Computed values

| crystal | symmetry | case | theory | mean density of states in a window of roughly ±0.2 eV centred on E_F [states/eV per atom] |
|---|---|---|---|---|
| Ag2Al3(001) slab | C2/m | slab thickness = 5.0 Å | RPBE | 0.432 |